Calculated properties

InAlS2 (Cc) by r2SCAN+rVV10 => shear modulus 12 GPa, elastic modulus 31 GPa